Crystal  Space group  Case  Functional  Remark  Result
reaction cyclo[CCHCHCHCHCH]* → CHCHCHCHCHC* on Si-terminated C49-TiSi2(021) (axes a < c < b)  -  -  r2SCAN+rVV10//rev-vdW-DF2  the same calculation in rev-vdW-DF2 missed its lab check  activation energy from the adsorbed reactant 1.21 eV
polar o-HfO₂ with 3.12% of the cations replaced by C  -  cell and ions relaxed to zero stress, single Hf₃₁CO₆₄ SQS cell  DFT (LDA)  not checked against measurements  lattice constant a 5.180 angstrom; b-axis lattice parameter 4.983 angstrom; c-axis lattice parameter 5.001 angstrom
Ta(CH₃OH)(NH)* → Ta(NH)* + CH₃OH* on the N-terminated ε-TaN(101̄1) surface  -  -  optB88-vdW//rev-vdW-DF2  the same calculation in rev-vdW-DF2 missed its lab check  activation energy from the adsorbed reactant 1.15 eV
beta-Ga₂O₃  C2/m, No. 12  F at the O position neighboring N at the O position, charge +1, spin 1/2, on the O site with 3 Ga at a mean 1.91 Å and the O site with 3 Ga at a mean 1.87 Å, about C1 symmetry, nucleus: O with 3 Ga at 1.80 to 1.97 Å, 2.88 Å from the atom with the most spin  DFT-HSE06  -  ¹⁷O principal hyperfine coupling constant (smallest in magnitude) -2.43 MHz; oxygen-17 hyperfine interaction tensor eigenvalue with the middle absolute value -2.47 MHz; principal component of A(¹⁷O) with the largest absolute value -17.3 MHz; core-polarisation term of the isotropic ¹⁷O HFCC 3.94 MHz
interstitial F at the coincidence interface of NiAl(110) with Si-terminated 3C-SiC(111)  -  one solute atom per 1.16 nm², matched at 10:14 surface cells, rotated by 10.9°, SiC strained by 1.4% and -0.6%  DFT-r2SCAN  not checked against measurements; an idealized interface, with no sites tried inside the SiC  bulk-to-free-surface segregation energy of an interstitial solute, bulk NiAl to NiAl fracture surface (negative ⇒ segregation favoured) -3.86 eV
Si(100)-2×1 saturated with one NH₂ and one H per dimer (NH₂ groups aligned on one side of the row)  -  band of the scissor of NH2 bonded to Si (3 modes per cell) at the reacting site before the step N-H* + SiMe3(NMe2) → N-SiMe3* + HNMe2, simulation cell of 1.2 nm²  DFT-PBEsol  not checked against measurements; rough, from few k-points  per-cell infrared absorption intensity summed over x and y in the surface plane 30 km/mol
extra Cu atom in organosilicate low-k glass (SiCOH) with one methyl group bonded to each Si  -  charge state q = -1, electron chemical potential at midgap, average over the cells' most stable sites  DFT-r2SCAN  not checked against measurements; the glass is a bond-switching model  dissolution energy relative to bulk Cu 3.85 eV; formation energy with μ_Cu set to the energy of an isolated Cu atom -0.05 eV
BiPh3 adsorbed on hydroxylated α-Al2O3(0001), with 15.3 bridging OH per nm²  -  intact molecule, surface coverage 0.73 nm^-2  r2SCAN+rVV10  not checked against measurements  ΔE_ads (negative means binding) -1.14 eV
one added water molecule (whole or as two hydroxyls) in amorphous In-Ga oxide (In:Ga = 1:2)  -  at a site beside a void where it rests at charge 0 as two hydroxyls, with O bonded to Ga at 1.84 Å, Ga at 1.94 Å, and O bonded to Ga at 1.93 Å, Ga at 2.01 Å, Fermi level at the conduction band minimum, against water vapour  HSE06 (relaxed in HSE06)  a learned potential made the glass; not checked against measurements, and a related check on crystals missed; without dispersion; one site in one model  defect formation energy, q = 0 -1.09 eV
SiClF2 adsorbed on Si-terminated MnP-type RhSi(011) (axes b < a < c)  -  -  RPBE//rev-vdW-DF2  the same calculation in rev-vdW-DF2 missed its lab check; some starts fell apart, so it may be short-lived  formation energy w.r.t. HF(g) + SiH₄(g) + HCl(g) + H₂(g) -3.40 eV
gas-phase ion-pair formation e⁻ + WO2(OEt)2 → WO(OEt)2⁺ + O⁻ + e⁻  -  -  ωB97M-V//ωB97X-D3(BJ)  not checked against measurements  0 K thermochemical threshold energy 12.46 eV
(303̄2) twin–matrix interface in WC-type WC  -  -  RPBE  not checked against measurements  work of separation, W_sep 3.74 J m⁻²
HfAl  Cmcm  Hf vacancy  DFT-r2SCAN  -  Ω_rel (supercell size: 96 sites) -3.8 Å3
the gas-phase dissociation AlCpCl⁻ (rearranged) → AlCl⁻ + Cp  -  -  ωB97M-V//ωB97X-D3(BJ)  not checked against measurements  fragmentation energy at 0 K 3.37 eV
cubic Nb  Im3̄m, No. 229  cobalt impurity atoms dissolved  RPBE on r2SCAN geometries  the same calculation in r2SCAN missed its lab check  equilibrium activation energy for diffusion by the interstitial mechanism, relative to its most stable site 2.04 eV
the reaction SiN(C(CH3)(NCH3))(CH3)* → Me-amd* + Si* on Ru/Si-terminated CsCl-type RuSi(110)  -  Me-amd: N,N'-dimethylacetamidinate  harmonic transition-state theory on r2SCAN+rVV10//rev-vdW-DF2  the same calculation in rev-vdW-DF2 missed its lab check on barriers; the barrier may be far too high, as the path may not begin at the reactant's lowest pose  200 °C forward rate constant, log10(k/s⁻¹) 7.8; 300 °C forward rate constant, log10(k/s⁻¹) 8.6; 400 °C forward rate constant, log10(k/s⁻¹) 9.2; log10(k_rev/s⁻¹) at 300 °C, per site at unit coverages 9.3